Calculated properties

According to HSE06 on r2SCAN geometries, an In atom (bonded to 5 O; 2.51 Å from the defect) at an O vacancy (charge +2; the missing O was bonded to 1 In and 2 Ga; nearest metals Ga at 2.4 Å, In at 2.5 Å, Ga at 2.5 Å, Zn at 2.9 Å and Zn at 3.3 Å) in non-crystalline In–Ga–Zn oxide with [In]:[Ga]:[Zn] = 1:3:2 (remark: such values missed their lab check, which had only other elements; a learned potential made the glass) has a ¹¹⁵In NQCC (C_Q) of 279 MHz.

At the r2SCAN-D4//ωB97X-D3(BJ) level, the gas-phase silylation HfF4 + SiHCl3 → Hf(SiCl3)F3 + HF (remark: not checked against measurements; the saddle lies below the separated products) shows an enthalpy barrier at 298 K with respect to the free reactants on the singlet potential energy surface of 185.1 kJ/mol.

At the transition-state theory on HSE06-D3(BJ)//r2SCAN+rVV10 level, the reaction O-H* + Sb(OEt)3 → O-Sb(OEt)2* + EtOH (first ligand exchange) on hydroxyl-covered α-Al$_2$O$_3$(0001) surface bearing 15.3 bridging OH groups nm⁻² (surface cell area 1.37 nm²) (remark: r2SCAN+rVV10 missed its lab check on barriers) shows a log10 k (s⁻¹) for barrier crossing from the adsorbed state, 100 °C of 4.0, a log10 k (s⁻¹) for barrier crossing from the adsorbed state, 200 °C of 5.8, a log10 k (s⁻¹) for barrier crossing from the adsorbed state, 300 °C of 7.0 and a log10 k (s⁻¹) for barrier crossing from the adsorbed state, 400 °C of 7.8.

At the optB88-vdW//rev-vdW-DF2 level, Cu(CF2C(O)CHC(CF3)O)(cod) adsorbed on Al/Cu-terminated η2-CuAl(001) (axes b < c < a) (cod: 1,5-cyclooctadiene) (remark: the same calculation in rev-vdW-DF2 missed its lab check) shows a formation energy with Cu(s), CH$_4$(g), H$_2$O(g), HF(g) and H$_2$(g) as reference species of 13.94 eV.

According to PBEsol (partly with r2SCAN force constants) + T-matrix and Boltzmann transport, a C dopant on an O site ($\mathrm{C_{O}}$) in rutile SnO$_2$ in No. 136 (charge state -1, 1 unpaired electron, free-carrier scattering neglected, defect concentration 1×10²⁰ cm⁻³, directionally averaged) (remark: the same calculation in r2SCAN missed its lab check on dopants that give free carriers; the defect's scattering is probably a little low; leaves out scattering by the defect's spin or reorientation) has a κ$_L$ (300 K, defect IFC perturbation only) of 34.5 W/m-K.

At the HSE06//r2SCAN+rVV10 level, a rearranged form of bare monoclinic ZrO2(001), after replacing 2.8 O per nm² by 2 Cl each (1.07 nm² cell) (remark: a rebuilt layer, which a real surface needn't reach) shows a valence band edge of the top half of the slab, referenced to the vacuum level of -8.74 eV and a LUMO energy of the top half of the slab with respect to the vacuum level of -3.58 eV.

At the r2SCAN with half a core hole level, an O atom (neighbours Ga at 1.81 Å (which has 4 O), Ga at 1.85 Å (3 O), In at 2.24 Å (6 O); 3.26 Å from the defect) at an O vacancy (charge 0; the missing O was bonded to 1 In and 2 Ga; nearest metals Ga at 1.7 Å, Ga at 1.8 Å, In at 2.6 Å, In at 3.2 Å and Zn at 3.5 Å) in amorphous In-Ga-Zn oxide (In:Ga:Zn = 2:3:1) (1 eV broadening, energy scale calibrated to ZnO's measured peak) (remark: such values missed their lab check; a learned potential made the glass) shows a photon energy at which the O K-edge absorption cross section first reaches 0.25 Mb of 532.14 eV, an E$_{centroid}$ (O K-edge XAS, 528–548 eV) of 539.03 eV, a photon energy of the 1st of 3 absorption maxima at the oxygen K edge of 534.6 eV, an O K-edge NEXAFS peak energy (2nd peak out of 3) of 538.0 eV and an energy position of peak 3 of 3 in the O K-edge absorption spectrum of 541.9 eV.

According to r²SCAN, Ta migration by the interstitial mechanism in TiB2 in P6/mmm has a Bader charge of Ta in the lowest-energy configuration of 1.55 e, a magnetic moment of Ta in the lowest-energy state of 0 μ_B, a relaxation volume in the lowest-energy state of 22.0 Å³, a minimum Ta-B distance in the ground state of 2.39 Å and a minimum Ta-Ti distance in the ground state of 3.06 Å.

At the rev-vdW-DF2 level, SiH$_3$CH$_3$ at Si-terminated MoSi$_2$(112) (tetragonal polymorph) precovered by 9.7 CO per nm² (1.24 nm² surface supercell) (remark: the surface itself rearranges; the layer rearranges into a lower form than its reference; an adsorbed state may be short-lived; the layer has a lower arrangement that the search missed; may include a further rebuilding of the surface) shows a d_C–H of the adsorbed species of 1.10 Å, a d_C–Si of the adsorbed species of 1.86 Å and a length of the longest Si-H bond within the adsorbed species of 1.56 Å.

At the GGA-PBEsol level, the germanium impurity atom on the (111) facet of Cu in No. 225 ((332) vicinal, no reconstruction, step B (close-packed, triangular microfacet), 11.7 Å terraces, 1 Ge/7.6 Å of step) (remark: the same calculation in r2SCAN+rVV10 missed its lab check; sensitive to the k-mesh) shows a step-edge binding energy E$_b$ (most favourable terrace site to most favourable step site, positive for attraction to the step) of 0.18 eV, a change in step formation energy per unit length when Ge moves from a terrace site to a step site of -23 meV/Å, a log₁₀(θ$_{step}$/θ$_{terrace}$) for the most favorable step and terrace sites in the dilute Boltzmann limit at 25 °C of 3.0, a log₁₀(θ$_{step}$/θ$_{terrace}$) for the most favorable step and terrace sites in the dilute Boltzmann limit at 200 °C of 1.9 and a log₁₀(θ$_{step}$/θ$_{terrace}$) for the most favorable step and terrace sites in the dilute Boltzmann limit at 400 °C of 1.3.

At the r2SCAN+rVV10 level, a surface Ta atom (bonded to 10 Ta, and to Cl of the adsorbate; level with the adsorbate-free surface's top heavy atom; one of 4 alike) beside intact adsorbed MoCl5 on clean Ta(110) surface (coverage 0.81 × 10¹⁴ cm⁻²) (remark: at best metastable, as a reacted form is lower) shows a minimum Ta–Ta bond length of 2.73 Å, a longest Ta-Ta bond distance of 3.38 Å and a distance from surface Ta to the bonded Cl atom of the adsorbate of 2.59 Å.

At the rev-vdW-DF2 level, the decomposition of SiH$_3$N(CH$_3$)$_2$* into SiH$_2$N(CH$_3$)$_2$* and H* over Si-terminated C54 TiSi$_2$(111) with CH$_3$CH(CH$_3$)O preadsorbed at 4.4 × 10¹⁴ cm⁻² (1.36 nm² surface supercell) (remark: this method missed its lab check on clean surfaces' barriers; the surface itself rearranges; the layer rearranges into a lower form than its reference; an adsorbed state may be short-lived; it may split as it lands; the layer has a lower arrangement that the search missed; counts from the reactant's rearranged layer; the top may be too high, as its layer is in a higher form than the reactant's; the search may have missed a lower arrangement of the layer) shows a reaction barrier measured from the adsorbed reactant of 1.70 eV.

According to r2SCAN ΔSCF on r2SCAN+rVV10 geometries, a Si atom (in a molecule with no bond to the surface; bonded to H, 2 O and C) of intact adsorbed SiHMe(OEt)2 on α-cristobalite SiO2(101) with 4.9 single silanols per nm² (coverage 0.61 per nm²) (remark: its lab check passed, but had no case like this) has a binding energy E$_b$ of the silicon 2p3/2 level with respect to the vacuum level of the surface without adsorbates (calibrated to one measured line) of 107.56 eV, a XPS chemical shift of Si 2p3/2 from the substrate component of -1.09 eV, a Si 2p3/2 initial-state shift vs. the substrate line of -0.97 eV and a core-hole screening contribution to the Si 2p3/2 BE shift relative to the substrate signal of -0.12 eV.

According to r²SCAN, a Si dangling bond (backed by two Si and one O) near the interface of HfSiO4 on Si(001) (0.7 Å into the Si from interface 1, the upper (001) face of Si against HfSiO4, total charge -1, reaction: Si-H → H in one of that atom's back bonds) (remark: one path at one site in one model; the end is hardly a minimum; a carrier stays in the bands, so the reacting atoms have another charge; only H's modes are counted, with one too many at the saddle; the same calculation in HSE06 missed its lab check) has a zero-point energy contribution to the forward reaction barrier for hydrogen (¹H) of -0.036 eV, a ΔE$_{ZPE}$‡ (forward, D) of -0.025 eV, a zero-point energy correction to the reverse barrier for hydrogen of -0.008 eV, a zero-point shift of the backward barrier, ²H of -0.005 eV, a ΔE$_{ZPE}$ (reaction, H) of -0.028 eV and a ΔZPE of reaction for D of -0.020 eV.

At the optB88-vdW//rev-vdW-DF2 level, the reaction ScCp2Cl* → ScCp2* + Cl* on Al/Sc-terminated Al3Sc(111) precovered with 2.5 (Cp) per nm² (2.03 nm² surface supercell) (remark: the same calculation in rev-vdW-DF2 missed its lab check on clean surfaces' barriers; the surface itself rearranges; any barrier to entering the layer is left out) shows a transition-state energy relative to the gas-phase reactant of -0.42 eV.

According to optB86b-vdW on r2SCAN geometries, Cd diffusing by the vacancy mechanism in Ti$_2$CN in No. 141 (ordered alloy, substitutional on the Ti site, paired with a Ti vacancy) (remark: not checked against measurements) has a solute–vacancy binding energy (positive = attractive) of 0.03 eV.

At the HSE06-D3(BJ)//r2SCAN+rVV10 with a ωB97M-V cluster correction level, the reaction Ga(CH3)2* + H* → GaCH3* + CH4(g) (elimination from an adsorbed fragment; the group's CH3 leaves with the other site's H) at the two atoms of one dimer (Ge-Ga(CH3)2 and Ge-H) on (001)-oriented Si with an otherwise H-saturated 2×1 surface reconstruction (2.36 nm² surface cell) (remark: not checked against measurements) shows an E$_a$ of 2.11 eV and a reverse activation barrier E$_a$,r with respect to the adsorbed products of 1.43 eV.

At the LAK on r2SCAN geometries level, InP (space group F-43m) doped with 6.1×10²⁰ cm⁻³ Mn occupying 3.12% of the In sublattice (dopants neutral and periodically arranged, cell fixed at undoped r2SCAN+rVV10, Wyckoff site symmetry -43m, no SOC) (remark: not checked against measurements) shows an ε̄_d(min) − E$_V$ of the Mn d level in the conduction band, minority spin of 2.35 eV, an E − E$_V$ at the bottom of the minority-spin Mn d conduction-band level of 2.17 eV, an upper edge of the minority-spin Mn d resonance in the conduction band relative to the VBM of 2.54 eV, an occupation of the minority-spin Mn d state in the CB of 0.0 % and a Mn weight of the minority-spin Mn d level in the CB of 57 %.

At the r2SCAN+rVV10 level, the reaction Si-CH3 + H2S → Si-SH + CH4 of one molecule with one Si-CH3 bond in Si$_{30}$C$_{10}$O$_{55}$H$_{30}$ supercell representing OSG (SiCOH) with 1 terminal methyl per 3 Si (minimum from a search over such bonds) (remark: barely checked against measurements; the glass is a bond-switching model; probably about 0.2 eV too low, to judge by coupled cluster on molecules) shows an energy of the activated complex relative to the free gas and the bare glass of 1.98 eV.

At the r2SCAN-D4/SMD//B3LYP-D4 level, the aqueous cleavage of the Si-O bond of Si(CH3)2-O in the ring Si(CH3)2O(SiH2O)3 (a cluster model of a low-k organosilicate) by water (3 additional explicit water molecules, pure water, associative pathway, not the lowest one found) (remark: this method missed its lab check) shows a Gibbs free energy of activation ΔG‡ at 25 °C for the greatest climb from the reactants or any previously reached minimum of 128.6 kJ/mol.

At the r2SCAN ΔSCF on HSE06 geometries level, an O atom (bonded to 4 Hf at 2.07 to 2.35 Å; 2.6 Å from the defect's centre; 2.4 Å into the monoclinic HfO2 from the interface) at an O vacancy (charge +2; 3.5 Å into the monoclinic HfO2 from the interface) in a stack of monoclinic HfO2(001) on amorphous SiO2 (remark: atoms' shifts narrowly missed their lab check; one small model of the interface; atoms move off their sites; the defect has rebonded away from its first site) shows a defect-induced shift in the O 1s binding energy of the same atom of 0.70 eV.

At the DFT-LDA level, α-In$_2$Se$_3$-type monolayer Al$_2$SSe$_2$ (S-Al-Se-Al-Se, bottom to top) (vs. polar structure (tetrahedral metal below), oppositely polarized structure, lattice relaxed separately) (remark: not checked against measurements) shows a total energy referenced to the polar state of 53.97 meV per 5-atom cell.

According to rev-vdW-DF2, the reaction CH3CH(CH3)NC(C)NCH(CH3)CH3* → CH3CH(CH3)NCC* + CH3CH(CH3)N* on Co/Si-terminated CoSi2(110) has a C–N distance in the transition state, breaking bond of 2.14 Å, a transition-state imaginary-mode wavenumber with immobile slab atoms, sign dropped of 303 1/cm, a transition-state net Bader charge of the adsorbate of -2.66 e and a ZPE correction to E$_a$,fwd of -0.07 eV.

According to r²SCAN, CdTe (space group F-43m) doped with 2.3×10²⁰ cm⁻³ P occupying 1.56% of the Te sublattice (periodic doping with neutral atoms, cell held at the pristine r2SCAN+rVV10 size and shape) (remark: not checked against measurements) has a spin-orbit correction to the Fermi level's depth below the valence band maximum of the undoped host with rigid bands at the same hole density of 0.075 eV.

According to HSE06 (partly with r2SCAN force constants) + T-matrix and Boltzmann transport, a Ge dopant on a Zn site ($\mathrm{Ge_{Zn}}$) in zinc-blende ZnSe in No. 216 (q = +2, n$_{def}$ = 1 × 10²⁰ cm⁻³, no scattering by free carriers) (remark: the same calculation in r2SCAN missed its lab check on dopants that give free carriers; the defect's scattering is probably a little low; the change in the bonds probably reaches beyond the atoms calculated) has a decrease in the lattice contribution to the thermal conductivity at 300 K of 22 % and an excess thermal resistivity at 300 K of 16 m K/kW.

At the PBE0-D3(BJ)//ωB97X-D3(BJ) level, the gas-phase dissociative electron attachment e⁻ + NbCl5(OMe2) → NbCl4(OMe2) + Cl⁻ (remark: not checked against measurements) shows a thermodynamic threshold energy at 0 K of -0.68 eV.

At the ωB97M-V/SMD//B3LYP-D4 level, Sn–O bond cleavage in the tin silicate cluster model SnF$_3$–OSi(OH)$_3$ by HF with H$_3$O⁺ in aqueous solution (3 extra explicit H2O, [preassociated etchant] = 1 M, via initial coordination of the entering group to the metal) (remark: this method missed its lab check; the metal has fewer neighbors than in many solids, so may react far more easily than its film; the metal may hold too few waters; ωB97M-V's barriers on metals are below measured ones; forms with a further bridge, which can be much lower, were left out) shows a gas-phase electronic term ΔE‡_gas of the Gibbs energy of activation at 25 °C of 51.5 kJ/mol, a continuum solvation component of the Gibbs free energy barrier at 25 °C of -12.7 kJ/mol, a ZPE contribution to ΔG‡ at 25 °C of -7.8 kJ/mol, a thermal enthalpy correction to ΔG‡ (excluding ZPE) at 25 °C of 0.7 kJ/mol and a contribution of the entropy of activation to ΔG‡ at 25 °C (−TΔS‡) of -0.5 kJ/mol.

At the r²SCAN level, interphase-boundary diffusion of Th along coincidence-matched Ir(111)/N-terminated WC-prototype TaN(0001) (16:13 supercell match, relative rotation 13.9°, with the strain (2.7% and 2.7%) applied to TaN) (remark: this method missed its lab check; an idealized interface) shows a Q along [1-21] (formation + migration) of 4.20 eV.

At the PBEsol ΔSCF on r2SCAN+rVV10 geometries level, a surface In atom (bonded to 3 As, and to C of the adsorbate; 0.1 Å below the adsorbate-free surface's top heavy atom) beside the adsorbed product of the step InMe3 → InMe2* + Me* on bare, unpassivated (110) InAs (coverage 0.64 × 10¹⁴ cm⁻²) (remark: its lab check passed, but had no case like this; its calibration, in a metal, may not carry over; the product may have lower forms) shows a binding energy E$_b$ of the indium 3d5/2 level with respect to the vacuum level of the surface without adsorbates (calibrated to one measured line) of 448.62 eV.

According to GGA-PBEsol, a single Zn adatom at a densely packed step edge of Ir(100) (remark: the same calculation in r2SCAN+rVV10 missed its lab check on barriers) has a migration barrier on the upper terrace, by hopping of 0.738 eV, an E$_d$ for hopping along the lower side of the step edge of 0.576 eV, an activation energy for hopping down over the step edge, starting at the upper edge of 0.934 eV and a step-edge (Ehrlich–Schwoebel) barrier for interlayer hopping, descent saddle minus terrace saddle of 0.222 eV.

According to r²SCAN, an In atom (bonded to 5 O; to 6 O without the defect; 3.93 Å from the defect) at an O vacancy holding one H (charge -1; as H on metal; the missing O was bonded to 3 In and 1 Ga; nearest metals Ga at 1.6 Å, In at 1.8 Å, In at 2.3 Å, In at 2.7 Å and In at 3.4 Å) in amorphous In-Ga-Zn oxide (In:Ga:Zn = 3:1:1) (remark: such values missed their lab check, which had only other elements; a learned potential made the glass; metals trap two of the electrons, and in HSE06 such forms are almost never as stable as charge +1) has a ¹¹⁵In NQCC (C_Q) of 216 MHz and a η (EFG) of 0.48.

According to ωB97X-D3(BJ), the gas-phase protolysis SiH3N(CH3)2 + CH3CH(CH3)OH → SiH2(N(CH3)2)(OCH(CH3)2) + H2 has a reacting Si-H bond length in reactant 1 of 1.49 Å, a Si–H Mayer bond order in the first reactant (reacting bond) of 0.95, a Hirshfeld partial charge on the Si atom of the first reactant of 0.34 e, a length of the hydrogen–oxygen bond that reacts in the second reactant of 0.96 Å and a MBO of the reacting H–O bond in reactant 2 of 0.98.